DFT results

With PET-OMat-S (machine-learned potential), we obtain for Cs$_2$SnPbCl$_6$ (space group P4/mmm) (superlattice with 1/1 periodicity) a volume per atom of 36.8 Å^3/atom.